Computed values

- K7Au5Sb4O16 (space group P2), on the lattice of K7Ag5Sb4O16: DFT-PBEsol electron effective mass m* 0.63 m_0
- SnSi5C6 (space group R3), -3% uniaxial strain along [0001]: WC electron effective mass m* 0.34 m_0
- wolframite-type InVO4, (001) biaxial strain, ε = +2.4%: HLE17 electron effective mass m* 2.23 m_0
- ScHOSe (space group P2_1/m, no. 11): EV93 electron effective mass m* 1.23 m_0
- ZnIn4P4Se (space group R3m, no. 160), (0001) biaxial strain, ε = +1.6%: DFT (r2SCAN) electron effective mass m* 0.08 m_0
- La2SnCl2 (space group R-3m): r²SCAN+D3(BJ) electron effective mass m* 0.37 m_0
- C10H2I2O2S2 (space group P2_1/c, no. 14), under 6 GPa pressure: HSE12 electron effective mass m* 1.68 m_0
- Sr2HfSnO6 (space group Fm-3m, no. 225), under 10 GPa pressure: DFT-PBEsol electron effective mass m* 0.35 m_0
- N-Nb2O5 (space group C2/m, no. 12), (001) biaxial strain, ε = -1.2%: DFT-PBEsol electron effective mass m* 0.66 m_0 [measured: unstrained Nb2O5 (phase not stated): electron mass = 3 m_e (density-of-states)]
- cubic BaTiO3 (space group Pm-3m, no. 221), (001) biaxial strain, ε = -0.8%: DFT-PBEsol electron effective mass m* 0.57 m_0 [measured: unstrained BaTiO3 (P4mm): electron mass = 6.5 m_e]
- ordered Cs2AuAs0.5P0.5 (space group Amm2, no. 38), -0.8% strain applied along the [100] axis: TASK electron effective mass m* 0.44 m_0
- CH4N2Se (space group P-421m), +3% biaxial strain in the (001) plane: rVV10 (remark: doubtful) electron effective mass m* 1.75 m_0